Simulation summary

According to HSE06, TiCoNiGa [I-4m2] (at 4 GPa) (remark: without LO-TO splitting) has a highest phonon wavenumber at q = 0 (without LO–TO splitting) of 316 cm^-1. At the SevenNet-0 (machine-learned potential) level, MoNiGe [P-6m2] (remark: without LO-TO splitting) shows a highest phonon wavenumber at q = 0 (without LO–TO splitting) of 234 cm^-1. At the PET-OMat-S (machine-learned potential) level, Ca2Zn2O2SeTe [P3m1] (remark: without LO-TO splitting) shows a highest phonon wavenumber at q = 0 (without LO–TO splitting) of 560 cm^-1. According to GFN1-xTB (tight binding), PtNi2Si4 [R-3m] (remark: without LO-TO splitting) has a highest phonon wavenumber at q = 0 (without LO–TO splitting) of 288 cm^-1. At the PET-OMAD-S+D3(BJ) (machine-learned potential) level, MgCd4Se5 [I-4] (remark: without LO-TO splitting) shows a highest phonon wavenumber at q = 0 (without LO–TO splitting) of 288 cm^-1. According to rVV10, ZrSe3 [P2_1/m] (-1% uniaxial strain along [010]) (remark: without LO-TO splitting) has a highest phonon wavenumber at q = 0 (without LO–TO splitting) of 274 cm^-1. Experiment gives unstrained ZrSe3 (P21/m) a highest zone-centre phonon of 302 cm⁻¹ (298 K, Ag mode, Raman). According to HSEsol, SrPt5 [P6/mmm] (remark: without LO-TO splitting) has a highest phonon wavenumber at q = 0 (without LO–TO splitting) of 222 cm^-1. At the HSE06 level, Be3ZnSeTe3 [Pm] (-2% biaxial strain in the (100) plane) (remark: without LO-TO splitting) shows a highest phonon wavenumber at q = 0 (without LO–TO splitting) of 544 cm^-1.